First-principles data

formula; space group; system; method; remark; result
gas-phase formation of MoO₂BrI and AlBrI₂ from MoO₂Br₂ and AlI₃ via ligand exchange; -; -; r2SCAN-D4//ωB97X-D3(BJ); not checked against measurements; reaction enthalpy ΔH_r (298 K) -5.6 kJ mol⁻¹
monoclinic InGaZnO₄; P2/m, no. 10; Mg-Zn pair (Mg(Zn)–Zn(Ga)), Ga and Zn ordered in rows, charge 0, spin 1/2, about C1 symmetry, nucleus: O with 3 Zn at 1.98 to 1.99 Å and 1 Ga at 2.00 Å, 2.63 Å from the atom with the most spin; r2SCAN on HSE06 geometries; -; "eQV_zz/h at the ¹⁷O nucleus -2.01 MHz; atomic spin population (Voronoi partitioning) 0.086 electrons"